r2SCAN predicts that Sr2Cs2AsSb (P4mm, #99) has a lowest q = 0 optical phonon frequency ν_opt (minus sign if imaginary) of 28.50 cm⁻¹. PET-OMat-S (machine-learned potential) gives AlOsNbMg (F-43m, #216) a lowest q = 0 optical phonon frequency ν_opt (minus sign if imaginary) of 166.2 cm⁻¹. PET-OMAD-S (machine-learned potential) predicts that CaSc2CSn (P4/mmm, #123) has a lowest q = 0 optical phonon frequency ν_opt (minus sign if imaginary) of 109.0 cm⁻¹. SevenNet-0 (machine-learned potential) predicts that CuTl5O2Te (P4/mmm, #123) has a lowest q = 0 optical phonon frequency ν_opt (minus sign if imaginary) of -139.1 cm⁻¹. PET-OMAD-S (machine-learned potential) predicts that Mo3V4 (I4/mmm, #139) has a lowest q = 0 optical phonon frequency ν_opt (minus sign if imaginary) of 64.29 cm⁻¹. MACE-MPA-0 (machine-learned potential) predicts that PZT 50/50 (Pb2ZrTiO6) (Pmm2, #25) (remark: doubtful: it relaxed to a cell whose proportions differ from the given one's by over 8%) has a lowest q = 0 optical phonon frequency ν_opt (minus sign if imaginary) of 37.41 cm⁻¹. SevenNet-0 (machine-learned potential) gives La2ScAlO6 (P-6m2) a lowest q = 0 optical phonon frequency ν_opt (minus sign if imaginary) of 59.72 cm⁻¹. PET-OMat-S (machine-learned potential) predicts that NiSeTe (P213, #198) has a lowest q = 0 optical phonon frequency ν_opt (minus sign if imaginary) of 73.42 cm⁻¹. MACE-MPA-0 (machine-learned potential) predicts that UV2 (Fd-3m) (+1.5% uniaxial strain along [001]) has a lowest q = 0 optical phonon frequency ν_opt (minus sign if imaginary) of 40.41 cm⁻¹. LDA gives SnSi7 (I-42m) a lowest q = 0 optical phonon frequency ν_opt (minus sign if imaginary) of 109.5 cm⁻¹. PET-OMat-S (machine-learned potential) predicts that Ti4AlSiC2 (P-6m2) has a lowest q = 0 optical phonon frequency ν_opt (minus sign if imaginary) of 103.9 cm⁻¹. BEEF-vdW predicts that CuFe3 (Pm-3m, #221) (remark: doubtful) has a lowest q = 0 optical phonon frequency ν_opt (minus sign if imaginary) of 184.8 cm⁻¹.